When the (101) surface plane of Rh2Pt in I4/mmm, no. 139 (slab thickness = 10.5 Å) is calculated with HSE06 hybrid DFT, the average DOS within approximately ±0.2 eV of the Fermi level is 0.945 states/eV per atom. When a (110) slab of Ba4Mg5Y (~12 Å thick, indexed on the ordered crystal's axes, outermost Ba replaced by Ca) is calculated with r2SCAN meta-GGA, the average DOS within approximately ±0.2 eV of the Fermi level is 0.992 states/eV per atom. When the (100) surface of InAl8 in I4/mmm (13.2 Å film) is calculated with DFT (PBEsol), the average DOS within approximately ±0.2 eV of the Fermi level is 0.403 states/eV per atom. We ran HSE06 hybrid DFT on the (100) surface of Ru6Pt in C2/m (4.4 Å film) and found that its average DOS within approximately ±0.2 eV of the Fermi level is 1.091 states/eV per atom. We ran HSE06 hybrid DFT on the (11-20) surface plane of NiAs-type niobium monosulfide (slab thickness = 9.8 Å) and found that its average DOS within approximately ±0.2 eV of the Fermi level is 0.669 states/eV per atom. When an atomically thin sheet of TaMoSe4 in Pm, no. 6 (layer number N = 1) is calculated with r2SCAN+D3(BJ)-ATM+SOC, the average DOS within approximately ±0.2 eV of the Fermi level is 0.497 states/eV per atom. When the (110) surface plane of Ti4Nb4Ir in I4/mmm, no. 139 (slab thickness = 13.6 Å) is calculated with DFT-LDA, the average DOS within approximately ±0.2 eV of the Fermi level is 1.366 states/eV per atom. When the (10-10) surface plane of Zr2Sn in P6_3/mmc, no. 194 (slab thickness = 8.7 Å) is calculated with HSE06 hybrid DFT, the average DOS within approximately ±0.2 eV of the Fermi level is 0.601 states/eV per atom. When the (110) surface plane of HfNbMn2 in Fm-3m, no. 225 (slab thickness = 4.3 Å) is calculated with mBEEF, the average DOS within approximately ±0.2 eV of the Fermi level is 0.918 states/eV per atom, the spin polarization around the Fermi energy is -18.97 % and the largest local magnetic moment (spin contribution) is 2.755 μ_B. When the (11-20) surface plane of CoAg3Cu2 in P3m1, no. 156 (slab thickness = 8.2 Å) is calculated with BEEF-vdW, the average DOS within approximately ±0.2 eV of the Fermi level is 0.537 states/eV per atom, the spin polarization around the Fermi energy is -36.56 % and the largest local magnetic moment (spin contribution) is 1.822 μ_B. We ran MS-B86bl on the (10-10) surface plane of magnesium germanide in P-62m, no. 189 (slab thickness = 6.2 Å) (remark: doubtful) and found that its average DOS within approximately ±0.2 eV of the Fermi level is 0.585 states/eV per atom. When the (100) surface of HfRuPtSi2 in I-4m2 (5.9 Å film) is calculated with HSE06 hybrid DFT, the average DOS within approximately ±0.2 eV of the Fermi level is 0.411 states/eV per atom.